Computed values

compound	symmetry	case	method	remark	ΔE_sub [eV]
YPt2Pd3	C2/m	Zn substituting for Pt (next to 6 Pd and 6 Pt), 1 in 12	r²SCAN+SOC	doubtful: it includes the strain energy of another functional's geometry	-0.4